{"compound": "TaRh2Pt", "space_group": "No. 123", "method": "r2SCAN", "Ta 5d contribution to N(EF) in states per eV per Ta atom": 0.16, "Rh 4d contribution to N(EF) in states per eV per Rh atom": 0.93, "Pt 5d contribution to N(EF) in states per eV per Pt atom": 0.60}
{"compound": "MgRu2B2", "space_group": "No. 127", "method": "r2SCAN", "Ru 4d contribution to N(EF) in states per eV per Ru atom": 0.73, "B 2p contribution to N(EF) in states per eV per B atom": 0.16}
{"compound": "Pd8GeP2", "space_group": "C2/m", "method": "r2SCAN", "Pd 4d contribution to N(EF) in states per eV per Pd atom": 0.27, "Ge 4s contribution to N(EF) in states per eV per Ge atom": 0.066, "Ge 4p contribution to N(EF) in states per eV per Ge atom": 0.35, "P 3p contribution to N(EF) in states per eV per P atom": 0.43}
{"compound": "Ti2FeRh", "space_group": "P4/mmm", "method": "r2SCAN", "Ti 3d contribution to N(EF) in states per eV per Ti atom": 0.65, "Fe 3d contribution to N(EF) in states per eV per Fe atom": 0.46, "Rh 4d contribution to N(EF) in states per eV per Rh atom": 0.45}